DFT results

With ωB97M-V//ωB97X-D3(BJ), we obtain for the reaction TeO2Br2(g) + e⁻ → TeOBr2⁺(g) + O⁻(g) + e⁻ (remark: not checked against measurements; unsure, as CCSD(T) disagrees) a 0 K thermochemical limit for the reaction of 10.39 eV. With HSE06 on r2SCAN geometries, we obtain for an H atom (neighbours Ga at 2.06 Å (which has 4 O); nearest O at 2.21 and 2.46 Å; H at 2.20 Å) with the most spin in its sphere at an O vacancy holding two H (charge +1; as two H on metals; the missing O was bonded to 1 In and 3 Ga; nearest metals Ga at 2.1 Å, Ga at 2.3 Å, In at 2.3 Å, Ga at 2.9 Å and In at 3.6 Å) in amorphous In-Ga oxide (In:Ga = 1:5) (remark: a learned potential made the glass; the structure isn't a minimum in HSE06; this form is never the stable one in HSE06) a s-channel spin population in the atom's projector augmented-wave sphere of 0.319 electrons.